{"compound": "ordered Sn0.1875Ge0.75Si0.0625", "space_group": "R3m", "system": "biaxially strained by +1.6% in the (0001) plane", "method": "r²SCAN+rVV10", "volume per atom [Å³/atom]": 25.3}
{"compound": "Y4CNS2", "space_group": "P2/m", "system": "biaxially strained by -0.8% in the (001) plane", "method": "PBEsol", "volume per atom [Å³/atom]": 17.5}
{"compound": "hafnium selenide HfSe", "space_group": "P63/mmc", "method": "PBEsol", "volume per atom [Å³/atom]": 18.6}
{"compound": "Co-Pd-Ni compound CoPd3Ni4", "space_group": "P4/mmm", "method": "r2SCAN", "volume per atom [Å³/atom]": 12.4}
{"compound": "TaP", "space_group": "I41md", "method": "r²SCAN+rVV10", "volume per atom [Å³/atom]": 15.6}
{"compound": "HfZr2Ni4Ge4", "space_group": "Immm", "system": "+1% uniaxial strain along [100]", "method": "r2SCAN", "volume per atom [Å³/atom]": 14.9}
{"compound": "magnesium gallium sulfide Mg2Ga2S5", "space_group": "P-3m1", "system": "biaxially strained by +1% in the (0001) plane", "method": "r²SCAN+D3(BJ)", "volume per atom [Å³/atom]": 20.1}
{"compound": "Zn4Cu3", "space_group": "I4/mmm", "system": "-1.5% uniaxial strain along [110]", "method": "PBEsol", "volume per atom [Å³/atom]": 12.5}
{"compound": "Hf2AuNiCu2In2", "space_group": "P-4m2", "method": "optPBE-vdW", "volume per atom [Å³/atom]": 17.2}
{"compound": "lanthanum lutetium tantalum oxide LaLu2TaO7", "space_group": "Cmcm", "system": "biaxially strained by -0.75% in the (001) plane", "method": "r2SCAN", "volume per atom [Å³/atom]": 13.3}
{"compound": "vanadium nickel germanide VNi2Ge", "space_group": "P21/m", "method": "SevenNet-l3i5 (machine-learned potential)", "volume per atom [Å³/atom]": 12.3}
{"compound": "Cr-Au compound Cr3Au5", "space_group": "Cmmm", "system": "under 6 GPa", "method": "PBEsol", "remark": "not the ground state", "volume per atom [Å³/atom]": 15.7}
{"compound": "Sc4AsSe3", "space_group": "Cmmm", "system": "+1.5% uniaxial strain along [010]", "method": "r2SCAN", "volume per atom [Å³/atom]": 20.8}
{"compound": "ordered InP0.5Sb0.5", "space_group": "P-4m2", "system": "under 1.5 GPa", "method": "MACE-MPA-0 (machine-learned potential)", "volume per atom [Å³/atom]": 24.5}
{"compound": "strontium magnesium silver phosphide Sr3Mg2Ag2P4", "space_group": "P-3m1", "method": "r2SCAN", "volume per atom [Å³/atom]": 23.3}
{"compound": "ZrFe6Ge4Si2", "space_group": "P6/mmm", "method": "HSE12s", "remark": "doubtful: this method may have relaxed the cell to another structure than the given one", "volume per atom [Å³/atom]": 14.8}
{"compound": "lead mercury sulfide Pb3Hg5S8", "space_group": "P3m1", "method": "PBEsol", "volume per atom [Å³/atom]": 28.5}
{"compound": "Sn2Ge3Te5", "space_group": "R-3m", "method": "PET-OMat-S (machine-learned potential)", "volume per atom [Å³/atom]": 29.3}
{"compound": "magnesium lanthanum tantalum oxide MgLa2TaO6", "space_group": "R-3", "method": "PBEsol", "volume per atom [Å³/atom]": 12.5}
{"compound": "lanthanum titanium nickel germanide LaTiNi2Ge2", "space_group": "P-3m1", "system": "biaxially strained by +3% in the (0001) plane", "method": "PET-OMat-S (machine-learned potential)", "volume per atom [Å³/atom]": 18.2}
{"compound": "Au-In-Ga compound Au2InGa2", "space_group": "P63/mmc", "system": "uniaxially strained by +3% along [0001]", "method": "r2SCAN", "volume per atom [Å³/atom]": 20.4}
{"compound": "ordered InZr0.5Ti0.5F5", "space_group": "C2/m", "method": "PBEsol", "volume per atom [Å³/atom]": 19.4}
{"compound": "Fe-Al compound FeAl5", "space_group": "P-62m", "method": "SevenNet-0 (machine-learned potential)", "volume per atom [Å³/atom]": 14.4}
{"compound": "RbKO6", "space_group": "C2/m", "method": "r2SCAN", "volume per atom [Å³/atom]": 16.9}